DFT results

[ωB97M-V//ωB97X-D3(BJ)] gas-phase dissociation TaCl5(py)⁺ → TaCl4(py)⁺ + Cl, py: pyridine (remark: not checked against measurements): reaction energy for dissociation at 0 K = 0.71 eV
[ωB97M-V//ωB97X-D3(BJ)] gas-phase fragmentation of the TaF anion to F⁻ and neutral Ta (remark: not checked against measurements; includes a large, rough spin-orbit shift; an atom's spin-orbit lowering may be too small): reaction energy for dissociation at 0 K = 3.12 eV
[ωB97M-V//ωB97X-D3(BJ)] gas-phase dissociation Si(nBu)Cl2⁻ → Si(nBu)Cl⁻ + Cl (remark: not checked against measurements): reaction energy for dissociation at 0 K = 4.82 eV
[ωB97M-V//ωB97X-D3(BJ)] gas-phase dissociation Hacac⁻ → CH3C(OH)CHCO + CH3⁻, parent molecule: acetylacetone (enol) (remark: not checked against measurements; more diffuse functions might bind the anion more; the ion is at best metastable; a dipole-bound anion wouldn't show in this basis): reaction energy for dissociation at 0 K = 3.56 eV
[ωB97M-V//ωB97X-D3(BJ)] gas-phase dissociation IrCp(CNMe)⁺ → Ir(CNMe)⁺ + Cp, CNMe: methyl isocyanide (remark: not checked against measurements): reaction energy for dissociation at 0 K = 4.35 eV
[ωB97M-V//ωB97X-D3(BJ)] the gas-phase dissociation GaMeCl2⁺ → GaCl2 + CH3⁺ (remark: not checked against measurements): reaction energy for dissociation at 0 K = 2.64 eV
[ωB97M-V//ωB97X-D3(BJ)] gas-phase dissociation Pd(allyl)H⁺ (rearranged) → Pd(allyl)⁺ + H (remark: not checked against measurements; unsure, as CCSD(T) disagrees): reaction energy for dissociation at 0 K = 2.39 eV
[ωB97M-V//ωB97X-D3(BJ)] NH2⁻ + WF3 fragmentation channel of gas-phase WF3(NH2)⁻ (remark: not checked against measurements; a ground state's spin is unsure): reaction energy for dissociation at 0 K = 4.58 eV
[ωB97M-V//ωB97X-D3(BJ)] gas-phase dissociation P(CF3)3⁺ → P(CF3)2⁺ (rearranged) + CF3 (remark: not checked against measurements): reaction energy for dissociation at 0 K = 0.75 eV
[ωB97M-V//ωB97X-D3(BJ)] gas-phase dissociation AcOEt⁻ (in loosely held pieces) → CH3C(O)OCH2⁻ + CH3, parent molecule: ethyl acetate (remark: not checked against measurements; the ion is at best metastable): reaction energy for dissociation at 0 K = 2.89 eV
[ωB97M-V//ωB97X-D3(BJ)] BBr + Cl⁺ dissociation channel of isolated BClBr⁺ (remark: not checked against measurements): reaction energy for dissociation at 0 K = 9.37 eV
[ωB97M-V//ωB97X-D3(BJ)] gas-phase dissociation W(NMe2)⁺ → W⁺ + NMe2 (remark: not checked against measurements): reaction energy for dissociation at 0 K = 4.61 eV
[ωB97M-V//ωB97X-D3(BJ)] gas-phase dissociation PH(OMe)⁺ → P(OMe)⁺ + H (remark: not checked against measurements): reaction energy for dissociation at 0 K = 3.18 eV
[ωB97M-V//ωB97X-D3(BJ)] gas-phase dissociation AlMe(NiPr2)⁺ → Al(NiPr2)⁺ + CH3 (remark: not checked against measurements): reaction energy for dissociation at 0 K = 3.66 eV
[ωB97M-V//ωB97X-D3(BJ)] gas-phase dissociation InH2(NMe3)⁻ → InH(NMe3)⁻ (as loosely held pieces) + H (remark: not checked against measurements): reaction energy for dissociation at 0 K = 2.71 eV
[ωB97M-V//ωB97X-D3(BJ)] gas-phase dissociation TiCl3(acac)⁻ → TiCl2(acac)⁻ + Cl, acac: acetylacetonato (remark: not checked against measurements; far from the other functionals; a ground state's spin is unsure; spin-contaminated): reaction energy for dissociation at 0 K = 3.98 eV
[ωB97M-V//ωB97X-D3(BJ)] MnOF⁺ → MnO⁺ + F (gas phase) (remark: not checked against measurements; spin-contaminated): reaction energy for dissociation at 0 K = 3.03 eV
[ωB97M-V//ωB97X-D3(BJ)] gas-phase dissociation Co(MeCp)(CO)2⁻ → Co(MeCp)(CO)⁻ + CO (remark: not checked against measurements; the double hybrid and the other functionals disagree; spin-contaminated): reaction energy for dissociation at 0 K = 0.86 eV
[ωB97M-V//ωB97X-D3(BJ)] the gas-phase dissociation SnBrI3⁻ → SnI3⁻ + Br (remark: not checked against measurements): reaction energy for dissociation at 0 K = 1.62 eV
[ωB97M-V//ωB97X-D3(BJ)] gas-phase dissociation HfCp(OH)3⁻ → HfCp(OH)2 + OH⁻ (remark: not checked against measurements; the ion is at best metastable): reaction energy for dissociation at 0 K = 2.86 eV
[ωB97M-V//ωB97X-D3(BJ)] gas-phase dissociation W(CO)4(CNMe)⁻ → W(CO)3(CNMe)⁻ + CO, CNMe: methyl isocyanide (remark: not checked against measurements): reaction energy for dissociation at 0 K = 1.97 eV
[ωB97M-V//ωB97X-D3(BJ)] gas-phase dissociation Mn(MeCp)(CO)⁻ → Mn(CO)⁻ + MeCp (remark: not checked against measurements; spin-contaminated): reaction energy for dissociation at 0 K = 3.08 eV
[ωB97M-V//ωB97X-D3(BJ)] gas-phase dissociation Hf(NMe2)3(OH)⁺ → Hf(NMe2)3⁺ + OH (remark: not checked against measurements): reaction energy for dissociation at 0 K = 3.99 eV
[ωB97M-V//ωB97X-D3(BJ)] gas-phase dissociation Co(CO)(NO)(NCMe)⁻ → Co(CO)(NO)⁻ + MeCN, NCMe: acetonitrile (remark: not checked against measurements; spin-contaminated; the ion is at best metastable): reaction energy for dissociation at 0 K = -0.19 eV